Computed values

a-InZnO (In:Zn = 1:1), O atom (bonded to 2 In and 3 Zn; 3.60 Å from the defect) at interstitial H (charge -1; as a hydroxyl; nearest metals Zn at 2.0 Å, In at 2.4 Å, In at 2.7 Å, In at 2.7 Å and In at 3.0 Å)
functional: LAK on r2SCAN geometries
remark: such values missed their lab check; a learned potential made the glass; metals trap two of the electrons, and in HSE06 such forms are almost never as stable as charge +1
oxygen-17 quadrupolar coupling C_Q: 2.97 MHz